DFT results

We ran r²SCAN on orthorhombic Ag5CuSn2 in Pmm2, orthorhombic and found that its mean density of states in a window of roughly ±0.2 eV centred on E_F is 0.268 states/eV per atom.